Simulation summary

ωB97X-D3(BJ) run on gas-phase abstraction reaction of AlH(CH₃)₂ with OH to give AlH(CH₂)(CH₃) and H₂O finished: Hirshfeld partial charge on the Al atom of the first product = 0.52 e, d(O–H) of the new bond in the second product = 0.96 Å, MBO of the newly formed O–H bond in product 2 = 1.00, Hirshfeld atomic charge of O in the second reaction product = -0.33 e
ωB97X-D3(BJ) run on gas-phase abstraction reaction of Al(CH₃)₃ with OH to give Al(CH₂)(CH₃)₂ and H₂O finished: Hirshfeld partial charge on the Al atom of the first product = 0.56 e, d(O–H) of the new bond in the second product = 0.96 Å, MBO of the newly formed O–H bond in product 2 = 1.00, Hirshfeld atomic charge of O in the second reaction product = -0.33 e